{"compound": "hexagonal ZrPtGe (zirconium platinum germanide)", "space_group": "P-62m", "method": "r2SCAN meta-GGA", "density [g/cm³]": 11.54, "energy above competing phases [meV/atom]": 112, "cohesive energy [eV/atom]": 6.08, "states at Fermi level [per eV per atom]": 0.38}
{"compound": "KSr7Bi3Te3", "space_group": "R3", "method": "r2SCAN+rVV10", "volume [Å³/atom]": 36}
{"compound": "orthorhombic NaCuHfSe3 (sodium copper hafnium selenide)", "space_group": "Pnma", "method": "r2SCAN meta-GGA", "density [g/cm³]": 6.24, "energy above competing phases [meV/atom]": -20, "cohesive energy [eV/atom]": 4.38}
{"compound": "cubic Fe-Co compound FeCo7(111) surface", "space_group": "Fm-3m", "system": "slab: large", "method": "RPBE", "adsorption energy of O by RPBE [eV]": -0.13}
{"compound": "monoclinic LiAgF4 (lithium silver fluoride)", "space_group": "P2_1/c", "method": "HSE06 hybrid DFT", "calculated band gap [eV]": 3.2}
{"compound": "Mg2MnFe2H10", "space_group": "P1", "method": "r2SCAN meta-GGA", "volume [Å³/atom]": 7}
{"compound": "AgAlS2", "space_group": "R-3m", "method": "r2SCAN+rVV10", "shear modulus [GPa]": 21, "Young's modulus [GPa]": 58}
{"compound": "rhombohedral Pb2TeI2", "space_group": "R-3m", "method": "HSE06+D3", "calculated band gap [eV]": 1.9}
{"compound": "monoclinic Pd30Zn4As (palladium zinc arsenide)", "space_group": "C2/m", "method": "r2SCAN meta-GGA", "formation energy [eV/atom]": -0.2}
{"compound": "Ba2Sr4C9", "space_group": "C2/m", "method": "r2SCAN meta-GGA", "calculated band gap [eV]": 0.5}
{"compound": "Ca4Sn3Te7", "space_group": "R-3m", "system": "interstitial H", "method": "r2SCAN+rVV10, against HSE06's band edges", "defect's deepest level, from the nearer band edge [eV]": 0.17, "defect's donor level, below the conduction-band bottom [eV]": 0.72, "defect's acceptor level, above the valence-band top [eV]": 0.17, "formation energy of interstitial H⁺ at the valence-band top [eV]": 1.70}
{"compound": "rhombohedral CaMg2Zr3N6 (calcium magnesium zirconium nitride)", "space_group": "R3m", "method": "r2SCAN meta-GGA", "magnetic moment [μB/atom]": 0.0}
{"compound": "rhombohedral ordered Ba3.5Sr0.5Pb3TiO12", "space_group": "R32", "method": "DD-r2SCANH with spin-orbit coupling", "calculated band gap [eV]": 2.3}
{"compound": "rhombohedral Sc-Be compound Sc2Be17", "space_group": "R-3m", "method": "r2SCAN meta-GGA", "formation energy [eV/atom]": -0.2}
{"compound": "tetragonal AgPH2S", "space_group": "P4_1", "method": "r2SCAN meta-GGA", "volume [Å³/atom]": 19}
{"compound": "rock-salt HfC(100) surface", "method": "RPBE", "remark": "on (100), next to C and Hf", "barrier to splitting gaseous N2 in RPBE [eV]": 2.21, "barrier to splitting adsorbed N2 in RPBE [eV]": 2.30, "transition-state energy for splitting N2 in RPBE [eV]": 2.21, "energy of N2's fragments side by side in RPBE [eV]": 0.34}
{"compound": "orthorhombic YTh2GeSi4", "space_group": "Cmcm", "method": "HSE06 hybrid DFT", "formation energy [eV/atom]": -0.7}
{"compound": "monoclinic TlO(OH)", "space_group": "P2_1/c", "system": "(010) surface", "method": "r2SCAN+rVV10", "surface energy [J/m2]": 0.7}
{"compound": "trigonal NaAcMg4Zn12N12", "space_group": "P312", "method": "r2SCANh", "formation energy [eV/atom]": -0.3}
{"compound": "orthorhombic MgPt2Ru2IrO12", "space_group": "Cmmm", "method": "r2SCAN meta-GGA", "formation energy [eV/atom]": -1.1}
{"compound": "cubic Ti13Ir4Pd15N6 (titanium iridium palladium nitride)", "space_group": "Pm-3m", "method": "DFT (PBEsol)", "shear modulus [GPa]": 111, "Young's modulus [GPa]": 287}
{"compound": "cubic In2Ge2O7", "method": "HSEsol", "calculated band gap [eV]": 3.3, "experiment": "In2Ge2O7 (C2/m): band gap 4.43 eV"}
{"compound": "HgMnTeO6", "space_group": "Pna21", "system": "(210) surface", "method": "r2SCAN meta-GGA", "adsorption energy of H2O on a metal or metalloid ion [eV]": -0.84}
{"compound": "triclinic Bi3Sb2I5F10", "space_group": "P-1", "method": "r2SCAN+D4", "magnetic moment [μB/atom]": 0.0}
{"compound": "IrPd12Au3Sb16", "space_group": "P-3m1", "method": "r2SCAN meta-GGA", "density [g/cm³]": 9.84, "energy above competing phases [meV/atom]": 51, "cohesive energy [eV/atom]": 3.68, "states at Fermi level [per eV per atom]": 0.45}
{"compound": "cubic RhIrP (rhodium iridium phosphide)", "space_group": "F-43m", "system": "slab: large", "method": "r2SCAN meta-GGA", "remark": "−0.61 eV and −0.26 eV on other faces", "adsorption energy of H by r2SCAN [eV]": -0.65}
{"compound": "BaGa2Te4", "space_group": "I422", "method": "an optimally tuned hybrid (PBE-based)", "tuned share of exact exchange at short range [%]": 32.1, "spread of the Wannier function that it's tuned on [Å²]": 3.31}
{"compound": "tetragonal Zr3Ta2Ga3C (zirconium tantalum gallium carbide)", "space_group": "P4/mmm", "system": "(110) surface", "method": "r2SCAN meta-GGA", "work function [eV]": 4.4}
{"compound": "AlAsO4", "space_group": "P3121", "method": "r2SCAN meta-GGA", "calculated least direct gap [eV]": 5.08}
{"compound": "TiPd2CuIn2", "space_group": "P-3m1", "method": "HSE06 hybrid DFT", "calculated band gap [eV]": 0.0}
{"compound": "triclinic IrSbPS4Cl3", "space_group": "P-1", "method": "r2SCAN+rVV10", "density [g/cm³]": 3.77, "cohesive energy [eV/atom]": 3.64}
{"compound": "monoclinic Ba3Ge2S2(11-1) surface", "space_group": "P2/c", "method": "r2SCAN meta-GGA", "surface energy [J/m2]": 0.4}